First-principles data

At the r2SCAN meta-GGA level, Co3Sn6RuTe6 (R-3) shows a mass density of 7.47 g/cm^3, an E_compound − E_competing phases of 24 meV atom⁻¹, a crystal binding energy relative to isolated atoms of 3.56 eV/atom and a DOS(E_F) of 0.41 per eV per atom.
According to r2SCAN meta-GGA, Lu2ZrWRu4 (R-3m) has a mass density of 12.64 g/cm^3, an E_compound − E_competing phases of 43 meV atom⁻¹, a crystal binding energy relative to isolated atoms of 6.36 eV/atom and a DOS(E_F) of 0.13 per eV per atom.
According to r2SCAN meta-GGA, Nb3Cu4Ag2 (I4/mmm) has a mass density of 9.18 g/cm^3, an E_compound − E_competing phases of 81 meV atom⁻¹, a crystal binding energy relative to isolated atoms of 4.43 eV/atom and a DOS(E_F) of 0.44 per eV per atom.
According to r2SCAN meta-GGA, AuReO4 (Cmcm) has a mass density of 7.34 g/cm^3, an E_compound − E_competing phases of 51 meV atom⁻¹ and a crystal binding energy relative to isolated atoms of 4.92 eV/atom.
According to r2SCAN meta-GGA, Mg3NiTi4N8 (R-3m) has a mass density of 4.69 g/cm^3, an E_compound − E_competing phases of 26 meV atom⁻¹ and a crystal binding energy relative to isolated atoms of 5.57 eV/atom.
At the r2SCAN+U level, Mo2O3 (R-3c) shows a mass density of 6.62 g/cm^3 and an E_compound − E_competing phases of -79 meV atom⁻¹.
At the r2SCAN meta-GGA level, CsNa2Hf6N9 (C2/m) shows a mass density of 9.15 g/cm^3, an E_compound − E_competing phases of 66 meV atom⁻¹ and a crystal binding energy relative to isolated atoms of 6.21 eV/atom.
According to r2SCAN meta-GGA, Pb(CO3)2 (R-3) has a mass density of 4.80 g/cm^3, an E_compound − E_competing phases of 96 meV atom⁻¹ and a crystal binding energy relative to isolated atoms of 5.09 eV/atom.
At the r2SCAN meta-GGA level, Nd2Ni2S (R-3m) shows a mass density of 6.93 g/cm^3, an E_compound − E_competing phases of -3 meV atom⁻¹ and a DOS(E_F) of 0.48 per eV per atom.
At the r2SCAN meta-GGA level, Co3IrPd4 (P4mm) shows a mass density of 12.22 g/cm^3, an E_compound − E_competing phases of 41 meV atom⁻¹, a crystal binding energy relative to isolated atoms of 4.69 eV/atom and a DOS(E_F) of 0.73 per eV per atom.
According to r2SCAN meta-GGA, ZrWGe4 (P6422) has a mass density of 9.54 g/cm^3, an E_compound − E_competing phases of 159 meV atom⁻¹, a crystal binding energy relative to isolated atoms of 5.02 eV/atom and a DOS(E_F) of 0.42 per eV per atom.
According to r2SCAN meta-GGA, Zr3Pt2C2 (R-3m) has a mass density of 10.51 g/cm^3, an E_compound − E_competing phases of 226 meV atom⁻¹, a crystal binding energy relative to isolated atoms of 7.08 eV/atom and a DOS(E_F) of 0.47 per eV per atom.
At the r2SCAN meta-GGA level, CuAlO2 (P41212) shows a mass density of 4.33 g/cm^3, an E_compound − E_competing phases of 188 meV atom⁻¹ and a crystal binding energy relative to isolated atoms of 5.39 eV/atom. Measurements on CuAlO2 (rhombohedral, R-3m) find a density of 5.104 g/cm³ (X-ray).
At the r2SCAN meta-GGA level, TiMoN2 (P63/mmc) shows a mass density of 7.33 g/cm^3, an E_compound − E_competing phases of 202 meV atom⁻¹, a crystal binding energy relative to isolated atoms of 6.01 eV/atom and a DOS(E_F) of 0.69 per eV per atom.
At the r2SCAN+rVV10 level, VTe4 (P4/mcc) shows a mass density of 6.32 g/cm^3, an E_compound − E_competing phases of 88 meV atom⁻¹ and a crystal binding energy relative to isolated atoms of 3.20 eV/atom.
According to r2SCAN+rVV10, LiCrTe2 (R-3m) has a mass density of 5.58 g/cm^3, an E_compound − E_competing phases of 31 meV atom⁻¹ and a crystal binding energy relative to isolated atoms of 3.31 eV/atom.
At the r2SCAN meta-GGA level, Sc9Mg3B12F2 (P31m) shows a mass density of 3.19 g/cm^3, an E_compound − E_competing phases of 57 meV atom⁻¹, a crystal binding energy relative to isolated atoms of 5.53 eV/atom and a DOS(E_F) of 0.43 per eV per atom.
At the r2SCAN meta-GGA level, Bi8Cu7RuO8Se8 (P-4m2) shows a mass density of 8.82 g/cm^3, an E_compound − E_competing phases of 77 meV atom⁻¹ and a crystal binding energy relative to isolated atoms of 3.61 eV/atom.
According to r2SCAN meta-GGA, chalcopyrite InGaP2 (I-42d) has a mass density of 4.48 g/cm^3, an E_compound − E_competing phases of 12 meV atom⁻¹ and a crystal binding energy relative to isolated atoms of 3.44 eV/atom.
According to r2SCAN+rVV10, Rb2Ge2Se5 (Cm) has a mass density of 3.86 g/cm^3 and a crystal binding energy relative to isolated atoms of 3.36 eV/atom. When Rb2Ge2Se5 (phase not stated) is measured, the density is 4.04 g/cm³ (calculated from X-ray cell).
According to r2SCAN meta-GGA, Sr2Zr3N5 (R-3m) has a mass density of 6.16 g/cm^3, an E_compound − E_competing phases of 0 meV atom⁻¹, a crystal binding energy relative to isolated atoms of 6.11 eV/atom and a DOS(E_F) of 0.16 per eV per atom.
According to r2SCAN+U+rVV10, Cu3O2(O2) (C2/c) has a mass density of 6.05 g/cm^3.
According to r2SCAN meta-GGA, Zr4Ti7SbO24 (P1) has a mass density of 5.15 g/cm^3, an E_compound − E_competing phases of 27 meV atom⁻¹ and a crystal binding energy relative to isolated atoms of 6.79 eV/atom.
At the r2SCAN meta-GGA level, Th3Be2GaSi4 (P-3m1) shows a mass density of 7.55 g/cm^3, an E_compound − E_competing phases of 72 meV atom⁻¹, a crystal binding energy relative to isolated atoms of 5.24 eV/atom and a DOS(E_F) of 0.58 per eV per atom.
According to r2SCAN+rVV10, LiAcMo6Se6S2 (P1) has a mass density of 6.97 g/cm^3, an E_compound − E_competing phases of 13 meV atom⁻¹ and a crystal binding energy relative to isolated atoms of 4.98 eV/atom.
At the r2SCAN+rVV10 level, Si3SeS5 (C2/m) shows a mass density of 2.40 g/cm^3, an E_compound − E_competing phases of 13 meV atom⁻¹ and a crystal binding energy relative to isolated atoms of 4.30 eV/atom.
At the r2SCAN+rVV10 level, PbSnTe2 (R-3m) shows a mass density of 7.32 g/cm^3, an E_compound − E_competing phases of 5 meV atom⁻¹ and a crystal binding energy relative to isolated atoms of 3.28 eV/atom.
According to r2SCAN meta-GGA, K24Mo11O45 (P1) has a mass density of 2.97 g/cm^3, an E_compound − E_competing phases of 33 meV atom⁻¹ and a crystal binding energy relative to isolated atoms of 4.85 eV/atom.
At the r2SCAN meta-GGA level, BaBi2O4 (P1) shows a mass density of 7.89 g/cm^3, an E_compound − E_competing phases of 109 meV atom⁻¹ and a crystal binding energy relative to isolated atoms of 4.29 eV/atom.
According to r2SCAN meta-GGA, zinc-blende SnGe has a mass density of 5.51 g/cm^3, a crystal binding energy relative to isolated atoms of 3.52 eV/atom and a DOS(E_F) of 0.004 per eV per atom.
According to r2SCAN meta-GGA, Zn2As2O7 (C2/c) has a mass density of 4.79 g/cm^3, an E_compound − E_competing phases of 1 meV atom⁻¹ and a crystal binding energy relative to isolated atoms of 4.08 eV/atom.
At the r2SCAN meta-GGA level, W8O25 (P-4) shows a mass density of 5.76 g/cm^3, an E_compound − E_competing phases of 23 meV atom⁻¹ and a crystal binding energy relative to isolated atoms of 6.30 eV/atom.